When the As-P pair (As_{Ge}–P_{Ge}) in germanium (Ge) (at the measured lattice, charge 0, C3v symmetry) is calculated with r²SCAN, the mean distance from P to 3 Ge neighbours (for the defect's P, 64-site cell, one k-point) is 2.330 Å and the net spin moment is 0 μB.